Calculated properties

Calculations on Si on Al's site next to interstitial H in alpha-Al2O3 [R-3c] (charge -1, spin 1/2, about C3 symmetry, nucleus: Al with 6 O at 1.78 to 1.99 Å, 3.94 Å from the atom with the most spin, mean of 3 alike) with PBEsol on HSE06 geometries yield an aluminum-27 nuclear quadrupole coupling eQV_zz/h of -5.67 MHz and a local spin population from Voronoi analysis of 0.002 electrons.